Computed values

According to r²SCAN+D3(BJ), Ag2SiSTe2 in Cmc21 has a threshold energy for strong absorption (10 per micrometer) of 1.756 eV, a R(589 nm) of 32.30 %, a real refractive index (589 nm) of 3.101, an extinction coefficient at 589 nm of 1.226, a real refractive index (193 nm) of 1.883 and an extinction coefficient at 193 nm of 1.793.

According to N12, Ni-site Zn (next to 4 Co and 8 Ni) in CoNi6Cu in P4/mmm, #123 (on 1 of 24 sublattice sites) (remark: doubtful: it includes the strain energy of another functional's geometry) has a substitution energy of -0.4 eV.

At the PET-OMat-S (machine-learned potential) level, Pt8Ni in I4/mmm, #139 shows a stiffness matrix element C44 of 75.90 GPa, a polycrystalline Poisson's ratio ν (Hill average) of 0.391, a longitudinal wave speed c_L in a polycrystal of 3.891 km s⁻¹, a transverse acoustic velocity v_T in polycrystalline form of 1.647 km s⁻¹ and an elastic-constant Debye temperature T_D of 224.1 K.

At the optB88-vdW level, a neutral Ga-on-Sb antisite in In2GaPSb2 in I-4m2 (30-atom cell, from the pure elements) (remark: doubtful: it includes the strain energy of another functional's geometry) shows a ΔE_f of 0.8 eV.

At the LDA level, RuBiO4 in Cmcm, #63 shows a magnetic moment per atom of 0.0 μ_B/atom.

According to rSCAN, the (11-20) surface of Mg2Cd3STe4 in R3m (8.9 Å film) has a computed min. direct gap of 2.193 eV.

According to MACE-MPA-0 (machine-learned potential), TaNb3Co12 in Im-3m has a B_0 of 237 GPa.

According to HSE06, Co-site Ir in AgCoF4 in Cmmm, #65 (on 1 of 4 sublattice sites) (remark: not the ground state; doubtful: the run may have ended in a false, metastable or unconverged electronic or spin state) has a computed widest gap in the density of states around E_F of 0.997 eV and a computed HOMO-LUMO gap of 0.000 eV.

At the HSE06 level, a neutral Se vacancy defect (site 1 of 7) in ordered CdS0.125Se0.875 in P3m1, #156 (supercell of 48 atoms) shows a computed widest gap in the density of states around E_F of 1.721 eV and a computed HOMO-LUMO gap of 1.721 eV.

According to PBEsol, a neutral native Ge interstitial in ordered Ge0.6Si0.4 in Imm2, #44 (Ge-rich environment, 30 atoms per supercell) (remark: doubtful) has a ΔE_f of 3.4 eV.

At the PET-OMat-S (machine-learned potential) level, Mn8Co3NiAl4 in P-43m shows an elastic-constant Debye temperature T_D of 532.2 K.

According to PBEsol, Al-site Cd in ScAgCuAl in F-43m, #216 (on 1 of 8 sublattice sites) has a substitution energy of 0.6 eV.

According to PBEsol, Sn3Ge3Si2C4 in P1 has a mean atomic volume of 17 Å3/atom.

At the LDA level, V3Mo3Si2 in R32 shows an electronic DOS in a window of about ±0.4 eV centered on the Fermi energy of 0.522 states/eV per atom.

According to r²SCAN+D4, Cd-site Cu (4-fold site) in Cd2OS in Pnma, #62 (on 1 of 16 sublattice sites) has a net spin magnetisation per cell of 1 Bohr magnetons and a maximum atom-resolved spin moment of 0.510 Bohr magnetons.

At the r2SCAN level, a neutral O vacancy defect in Sr5Cu2O8 in I4/mmm, #139 (45 atoms per supercell, pure elements as reference) shows a ΔE_f of 2.7 eV.

At the HSE06 level, N-site O in HfMoN in P4/nmm, #129 (on 1 of 8 sublattice sites) shows an electronic DOS in a window of about ±0.4 eV centered on the Fermi energy of 0.278 states/eV per atom.

At the r2SCAN level, the mitrofanovite Pt3Te4(11-20) surface (10.0 Å thick film) shows a vacuum work function of 4.9 eV.

According to PBEsol+SOC, Li2IrI5Br in Cm has an electronic DOS in a window of about ±0.4 eV centered on the Fermi energy of 0.522 states/eV per atom.

At the HISS level, the FrNaH2(100) surface in P4/nmm, #129 (18.0 Å thick film) shows an ionization potential (IP) of 4.5 eV.

According to vdW-DF3-opt2, the Sc3Cu2Al(101) surface in P4/mmm, #123 (12.3 Å thick film) has an electronic DOS in a window of about ±0.2 eV centered on the Fermi energy of 0.898 states/eV per atom.

According to r2SCAN, the Ti2NbAl3(010) surface in Cmmm, #65 (11.9 Å thick film) has a specific surface energy of 1.8 J/m2.

According to SCAN+rVV10, the HfZrAuAg(110) surface in P4mm, #99 (12.2 Å thick film) has an electronic DOS in a window of about ±0.2 eV centered on the Fermi energy of 0.614 states/eV per atom.

According to AM05, As-site Sb (site 1 of 6) in InGaAl4As6 in P3m1, #156 (on 1 of 24 sublattice sites) has a computed widest gap in the density of states around E_F of 0.544 eV and a computed HOMO-LUMO gap of 0.544 eV.